r²SCAN+rVV10 gives Cs6I8Pb in R-3 a shortest Pb–I bond length of 3.25 Å and a shortest Cs–I bond length of 3.81 Å. DFT (r2SCAN) gives AuCCrSc2 in P4/mmm a Sc 3d electron count per atom (filled states) of 1.8, a scandium 3d band centre (filled states only, Fermi level at zero) of -2.30 eV, a Cr 3d electron count per atom (filled states) of 4.9, a chromium 3d band centre (filled states only, Fermi level at zero) of -2.18 eV, an Au 5d electron count per atom (filled states) of 9.6 and a gold 5d band centre (filled states only, Fermi level at zero) of -4.71 eV. DFT (r2SCAN) predicts that Al3Ge4La2 in Cmce has a shortest Al–Ge bond length of 2.52 Å and a shortest La–Ge bond length of 3.12 Å. r²SCAN+rVV10 predicts that RbPuBr5 in C2/c has a hole effective mass along [101] of 3.4 m_0 and a hole effective mass along the b axis of 7.4 m_0. r²SCAN+rVV10 gives PdTcI6 in C2/m a volume of 34.2 Å³ per atom. DFT (r2SCAN) predicts that Rh3Pt2Ga3 in Immm has an average partial charge on rhodium by Bader partitioning of -0.49 e, an average partial charge on platinum by Bader partitioning of -0.38 e and an average partial charge on gallium by Bader partitioning of 0.75 e. r²SCAN+rVV10 gives FFr2I in P4/nmm an ab-plane hole mass of 3.8 m_0 and a hole effective mass along c of 27 m_0. r²SCAN shifted to the HSE06 gap predicts that InAl3N4 in Cm has a b-axis refractive index at 589 nm of 2.14, a 589 nm refractive index for polarization 17° off the c-axis of 2.17 and a RI at 589 nm (vibration direction 45° from a) of 2.22. DFT (r2SCAN) gives Cu5LaY4 in P4/mmm a wavelength of the dip in reflectivity of 480 nm and a reflectance R(λ_dip) of 38 %. DFT (r2SCAN) gives OSc3 in P6_3/mcm (remark: metallic, and in good metals electrons carry most of the heat) a κe (Wiedemann–Franz, 300 K) of 16 W/m-K, a B/G ratio of 1.58, a longitudinal wave speed cL of 6.84 km/s, a transverse sound velocity of 4.01 km/s, an average elastic wave velocity vm of 4.45 km/s, a Debye temperature of 502 K and a lower limit of lattice thermal conductivity of 1.2 W/m-K. When BiIrSe (P213) is measured, the density is 12.82 g/cm³ (pyrite type, 298 K, ordered, X-ray density). DFT (r2SCAN) predicts that BiIrSe in P213 has a G of 76.4 GPa, an E-modulus of 191 GPa, a Poisson's coefficient ν of 0.25, a calculated density of 12.5 g/cc, a bulk modulus of 128 GPa and a universal anisotropy factor AU of 0.14. r²SCAN+rVV10 predicts that S4TaTi in C2/m has a shortest Ti–S bond length of 2.43 Å and a shortest Ta–S bond length of 2.44 Å. DFT (r2SCAN) predicts that O3PdSr in R-3c has an electric field gradient Vzz at Sr of 4.58 ×10²¹ V/m², an electric field gradient asymmetry η at the strontium nucleus of 0.00, a magnitude of CQ(Sr) of 33.8 MHz, a highest nuclear quadrupole resonance frequency of strontium of 5.63 MHz, an electric field gradient Vzz at O of 17.6 ×10²¹ V/m² and an electric field gradient asymmetry η at the oxygen nucleus of 0.40. r²SCAN+rVV10 gives NaAgReCl6 in P-31c an average partial charge on sodium by Bader partitioning of 0.88 e, an average partial charge on silver by Bader partitioning of 0.68 e, an average partial charge on rhenium by Bader partitioning of 1.82 e and an average partial charge on chlorine by Bader partitioning of -0.56 e. DFT (r2SCAN) gives As3La2Rh4Zr in P-4m2 a real part of the dielectric function at 633 nm of 7.6 and an absorptive part ε2 of the complex permittivity for 633 nm light of 18. DFT (r2SCAN) predicts that CaMg3N4Si in I4_1/a has an energy above the hull (EAH) of 0.0 meV per atom, an atomization energy per atom of 4.65 eV atom⁻¹ and a calculated density of 3.02 g/cc.